Computed values

Calculations on YLuN2 (P4/mmm) with DFT-LDA yield a ΔE_f of -2.1 eV/atom.
With SevenNet-l3i5 (machine-learned potential), we obtain for ordered GaP0.25As0.25Sb0.5 (R3m) a ΔE_f of -0.2 eV/atom.
With PBE+U, we obtain for GdCo9Cd2 (R-3m) a ΔE_f of 0.0 eV/atom.
Calculations on RbGaTe2 (P6_3/mmc) with MACE-MPA-0 (machine-learned potential) yield a ΔE_f of -0.5 eV/atom.
With DFT (PBEsol), we obtain for ordered In0.4Ga0.6P (C2) a ΔE_f of -0.3 eV/atom.
With PET-OMat-S (machine-learned potential), we obtain for BaTaAu4Al4 (P4mm) a ΔE_f of -0.3 eV/atom.
With PBE+U, we obtain for AgCrGe2O6 (C2/c) a ΔE_f of -1.9 eV/atom.
With DFT (PBEsol), we obtain for TiWPS (P-6m2) a ΔE_f of -0.6 eV/atom.
Calculations on Zr3W3Sb2 (R32) with PET-MAD-S 1.6 (machine-learned potential) yield a ΔE_f of 0.0 eV/atom.
Calculations on ordered Sc0.25Ga0.25Al0.5N (P-42m) with DFT (PBEsol) yield a ΔE_f of -1.3 eV/atom.
Calculations on CuTaTe3 (Amm2) with PET-OMAD-S (machine-learned potential) yield a ΔE_f of 0.1 eV/atom.
Calculations on Rb2Mn2CoO4 (C2/c) with PBE+U yield a ΔE_f of -1.6 eV/atom.